Simulation summary

r2SCAN and r2SCAN+rVV10 predicts that defect chalcopyrite Al$_{2}$HgTe$_{4}$ has a largest linear electro-optic coefficient of 7.16 pm/V, a maximum electro-optic figure of merit n³r of 170 pm/V and a max. EO figure of merit n³r/ε$_{r}$ (ε$_{r}$ parallel to the field) of 14.2 pm/V.
r2SCAN with spin–orbit coupling gives electrons in ScGa7N8 (Cm) a thermoelectric power (TEP) at 300 K with doping of 1e+18 per cubic centimetre of -293 uV/K, a thermoelectric power (TEP) at 300 K with doping of 1e+19 per cubic centimetre of -120 uV/K and a thermoelectric power (TEP) at 300 K with doping of 1e+20 per cubic centimetre of -32 uV/K.
r²SCAN gives TaTiN (P3m1) a density of states at the Fermi level with spin-orbit coupling of 0.24 per eV per atom and an atomisation energy per atom including spin-orbit effects of 6.92 eV/atom.
r²SCAN predicts that BiCoZr (F$\bar{4}$3m) has a maximum squared thickness-shear coupling factor of 4.3 %, a maximum e$_{31}$,f of 1.05 C/m2 and an energy-harvesting figure of merit FOM_max of 4.3 GPa.
r2SCAN with spin–orbit coupling gives free carriers (electrons) in MgCa$_{2}$BaSi$_{2}$O$_{8}$ (P$\bar{3}$m1) a largest ratio of power factor to scattering time at 300 K with a thermopower of at least 100 μV/K in magnitude of 2.8 ×10¹⁰ W/(m K² s), a largest ratio of power factor to scattering time at 600 K with a thermopower of at least 100 μV/K in magnitude of 8.0 ×10¹⁰ W/(m K² s) and a largest ratio of power factor to scattering time at 900 K with a thermopower of at least 100 μV/K in magnitude of 22 ×10¹⁰ W/(m K² s).
r²SCAN predicts that LiDyO2 (P21/c) has a frequency ω of the strongest infrared-active mode of 281 cm⁻¹, an intensity of the strongest IR band of 607 km/mol, a total infrared absorption intensity of 2797 km/mol and a highest polar longitudinal optical phonon frequency of 709 cm⁻¹.
r2SCAN+rVV10 gives Sr$_{6}$Te$_{3}$Se$_{2}$S (C2/m) (temp. 300 K) a phonon thermal conductivity (κ$_{ph}$) of 5.4 W/m·K, a κ$_{L}$ (isotopically pure) of 5.5 W/m·K, a κ$_{L}$ at 100 nm grain size of 3.5 W/m·K, a lattice heat diffusivity of 4.4 mm²/s, an isochoric heat capacity Cv of 1.22 MJ/(m³ K) and a specific-heat-weighted anharmonic phonon linewidth in percent of frequency of 1.1.
r²SCAN predicts that Hf$_{2}$Lu$_{2}$O$_{7}$ (C2/m) (temp. 300 K) has a 50% quantile of the κ$_{L}$-weighted phonon frequency distribution for a 100 nm grain size of 56 cm⁻¹ and a 90% quantile of the κ$_{L}$-weighted phonon frequency distribution for a 100 nm grain size of 359 cm⁻¹.
r2SCAN+rVV10 predicts that Ga2Te2S (Cc) (at 300 K) has an a-axis phonon thermal conductivity κ$_{ph}$ of 1.9 W/m·K, a b-direction phonon thermal conductivity k$_{ph}$ of 1.7 W/m·K and a lattice part of the thermal conductivity along c of 2.6 W/m·K.
r²SCAN predicts that NaBa3BiO6 (R-3c) (at 600 K) has a median mean free path (MFP) of heat-conducting phonons of 16 nm, a median speed of heat-carrying phonons of 2.3 km/s and a median relaxation time τ of the heat carriers of 6.1 ps.
HSE06 gives NiPr$_{2}$O$_{4}$ (P4$_{2}$/ncm) a clamped-ion dielectric permittivity ε(∞) of 4.56, a RI of 2.14, an optical anisotropy Δn of 0.077, a reflectivity below the band gap of 0.131 and an optical polarizability of 12.1 Å³ per formula unit.
HSE06 with spin–orbit coupling predicts that free carriers (electrons) in hexagonal NiSrO$_{3}$ (P6$_{3}$/mmc) has a thermoelectric power (TEP) at 900 K with doping of 1e+18 per cubic centimetre of -824 uV/K, a thermoelectric power (TEP) at 900 K with doping of 1e+19 per cubic centimetre of -626 uV/K, a thermoelectric power (TEP) at 900 K with doping of 1e+20 per cubic centimetre of -428 uV/K and a thermoelectric power (TEP) at 900 K with doping of 1e+21 per cubic centimetre of -233 uV/K.
r2SCAN+rVV10 predicts that CdNdCsTe$_{3}$ (Cmcm) has an average frequency weighted by the Cs partial VDOS of 52 cm⁻¹, an average frequency weighted by the Nd partial VDOS of 93 cm⁻¹, an average frequency weighted by the Cd partial VDOS of 96 cm⁻¹ and an average frequency weighted by the Te partial VDOS of 95 cm⁻¹.
r2SCAN with spin–orbit coupling gives hole-type charge carriers in VAg$_{3}$Se$_{2}$S$_{2}$ (Cmm2) (remark: The undoped crystal's own electrons and holes change the coefficient by 10 μV/K or more up to 10¹⁸ per cm³ at 600 K and up to 10¹⁹ at 900 K, and the second set's often at heavier doping and lower temperature too. Those values hang on the gap, and on giving electrons and holes the same relaxation time. r2SCAN usually makes a gap too narrow. HSE06 gives these bands a gap of 1.57 eV) a thermoelectric power (TEP) at 300 K with doping of 1e+18 per cubic centimetre of 527 uV/K, a thermoelectric power (TEP) at 300 K with doping of 1e+19 per cubic centimetre of 336 uV/K, a thermoelectric power (TEP) at 300 K with doping of 1e+20 per cubic centimetre of 179 uV/K and a thermoelectric power (TEP) at 300 K with doping of 1e+21 per cubic centimetre of 67 uV/K.
r2SCAN with spin–orbit coupling predicts that hole-type charge carriers in MoCa$_{3}$O$_{6}$ (R$\bar{3}$) (remark: The holes are so heavy that they may hop rather than move in bands, which the calculation assumes) has a thermoelectric power (TEP) at 900 K with doping of 1e+18 per cubic centimetre of 862 uV/K, a thermoelectric power (TEP) at 900 K with doping of 1e+19 per cubic centimetre of 663 uV/K, a thermoelectric power (TEP) at 900 K with doping of 1e+20 per cubic centimetre of 465 uV/K and a thermoelectric power (TEP) at 900 K with doping of 1e+21 per cubic centimetre of 266 uV/K.
r²SCAN predicts that Al$_{4}$NiYGe$_{2}$ (R$\bar{3}$m) (remark: without LO-TO splitting) has a highest optical phonon frequency at Γ of 344 cm⁻¹.